First-principles data

| formula | symmetry | system | method | ΔH<sub>sol</sub>(Mn on Hf site) [eV] | E<sub>sol</sub>(Mn_Hf) at the solubility limit [eV] | Mn_Hf defect relaxation volume ΔV<sub>rel</sub> [Å^3] |
|---|---|---|---|---|---|---|
| YHf<sub>2</sub>N<sub>3</sub> | P-3m1 | isolated Mn impurity | GGA-PBEsol | 1.12 | 1.12 | -1.0 |